Computed values

bismuth trioxide (Pnma) by r²SCAN+rVV10 => density 8.90 g/cm³, cohesive energy 4.03 eV/atom; vs measured: Bi2O3 (P21/c): cohesive energy = 1735.6 kJ/mol (298 K, enthalpy of atomisation at 298.15 K); Bi2O3 (α (bismite), P21/c): density = 9.371 g/cm³ (298 K, X-ray density)
PdGa₂O₅ (R3̄m) by r2SCAN => density 5.97 g/cm³, energy above competing phases 126 meV/atom, cohesive energy 4.34 eV/atom
CaFeScO₄ (Pnma) by r²SCAN+U => density 3.64 g/cm³, energy above competing phases 25 meV/atom
MgCoGeH (P4/nmm), no spin by r2SCAN => density 5.22 g/cm³, cohesive energy 3.20 eV/atom, states at Fermi level 0.27 per eV per atom
Y2CuHfO6 (P21/c) by r2SCAN => density 7.06 g/cm³, energy above competing phases 48 meV/atom, cohesive energy 6.76 eV/atom
Ga₂TaTe₅ (P2₁/c) by r²SCAN+rVV10 => density 6.43 g/cm³, energy above competing phases 33 meV/atom, cohesive energy 3.73 eV/atom, states at Fermi level 0.04 per eV per atom
BiCu₂O₂(PO₄) (Pnma) by r²SCAN+U => density 6.44 g/cm³, energy above competing phases 12 meV/atom
gadolinium(II) oxide (P4/mmm) by r2SCAN => density 6.78 g/cm³, cohesive energy 6.29 eV/atom, states at Fermi level 0.241 per eV per atom
Bi₄Se₅ (P2₁/m) by r2SCAN => density 7.37 g/cm³, energy above competing phases 13 meV/atom, cohesive energy 2.80 eV/atom
LaMoN₃ (C2/c) by PBEsol => density 5.78 g/cm³, energy above competing phases 52 meV/atom
Cd₁₃Br₂₄ (P3̄) by r²SCAN+rVV10 => density 5.53 g/cm³, energy above competing phases 117 meV/atom, cohesive energy 2.33 eV/atom
Fe₂CuAl₂ (I4/mmm) by r2SCAN => density 6.06 g/cm³, energy above competing phases 17 meV/atom, cohesive energy 4.30 eV/atom, states at Fermi level 0.34 per eV per atom
Mn₂Al₄Si₅O₁₈ (Cccm) by r²SCAN+U => density 2.67 g/cm³, energy above competing phases 11 meV/atom; vs measured: Mn2Al4Si5O18 (indialite (beryl type), P6/mcc): density = 2.706 g/cm³ (298 K, X-ray diffraction)
Cr₃ZnB (Cmcm) by r2SCAN => density 6.76 g/cm³, energy above competing phases 113 meV/atom, cohesive energy 3.72 eV/atom, states at Fermi level 0.20 per eV per atom
LiCo₄Mn₅Si₁₀N₂₀ (I4̄) by r2SCAN => density 4.37 g/cm³, energy above competing phases 38 meV/atom, cohesive energy 5.39 eV/atom, states at Fermi level 0.25 per eV per atom
Co₂NbTe₆ (P3̄m1) by r²SCAN+rVV10 => density 7.52 g/cm³, energy above competing phases 29 meV/atom, cohesive energy 3.81 eV/atom, states at Fermi level 0.47 per eV per atom
SrMnN2 (P21/c) by r2SCAN => density 4.91 g/cm³, cohesive energy 4.46 eV/atom
CsVSe₂ (I4₁22) by r²SCAN+rVV10 => density 3.84 g/cm³, energy above competing phases 314 meV/atom, cohesive energy 3.70 eV/atom
Ga₂TeSe₂ (Cc) by r²SCAN+rVV10 => density 5.29 g/cm³, energy above competing phases 31 meV/atom, cohesive energy 3.35 eV/atom
Mn₃Fe₂Ir₂Ga (P4̄m2) by r2SCAN => density 11.31 g/cm³, energy above competing phases 50 meV/atom, cohesive energy 4.80 eV/atom, states at Fermi level 0.63 per eV per atom
TcAg₂Zn (R3̄m) by r2SCAN => density 10.08 g/cm³, energy above competing phases 51 meV/atom, cohesive energy 3.37 eV/atom, states at Fermi level 0.33 per eV per atom
MnIr3Sn2 (C2/m) by r2SCAN => density 14.75 g/cm³, energy above competing phases 165 meV/atom, cohesive energy 5.35 eV/atom, states at Fermi level 0.45 per eV per atom
silicon dioxide (I4̄2d) by r²SCAN+rVV10 => density 2.31 g/cm³, cohesive energy 6.54 eV/atom; vs measured: SiO2 (amorphous): density = 2.27 g/cm³ (300 K); SiO2 (quartz, P3121): cohesive energy = 6.27 eV per atom
scandium sesquisulfide (R3̄c) by r2SCAN => density 2.92 g/cm³, energy above competing phases 37 meV/atom, cohesive energy 5.54 eV/atom; vs measured: Sc2S3 (Fddd): density = 2.897 g/cm³ (directly measured density), cohesive energy = 5.71 eV per atom (heats of formation)
CuSn₃As₅ (Cm) by r²SCAN+rVV10 => density 5.90 g/cm³, energy above competing phases 29 meV/atom, cohesive energy 3.37 eV/atom, states at Fermi level 0.15 per eV per atom
MgTi2CN2 (P-3m1) by r2SCAN => density 4.47 g/cm³, energy above competing phases 17 meV/atom, cohesive energy 6.08 eV/atom, states at Fermi level 0.04 per eV per atom
TiTaB₂N (P3m1) by PBEsol => density 9.45 g/cm³, energy above competing phases 91 meV/atom, states at Fermi level 0.10 per eV per atom
AlTiN (R3m) by r2SCAN => density 3.95 g/cm³, energy above competing phases 149 meV/atom, cohesive energy 5.61 eV/atom, states at Fermi level 0.37 per eV per atom
Sc5Ni2Sb (I4/mcm) by PBEsol => density 5.01 g/cm³, energy above competing phases 9 meV/atom, states at Fermi level 0.94 per eV per atom
WCoBe (Cmcm) by r2SCAN => density 12.39 g/cm³, cohesive energy 5.63 eV/atom, states at Fermi level 0.65 per eV per atom
Sr₃PdZn₂Sb₄ (Cm), no spin by r2SCAN => density 5.89 g/cm³, cohesive energy 3.07 eV/atom, states at Fermi level 0.115 per eV per atom
ScAlP (Cmcm) by r²SCAN+rVV10 => density 3.48 g/cm³, energy above competing phases 245 meV/atom, cohesive energy 4.73 eV/atom, states at Fermi level 0.41 per eV per atom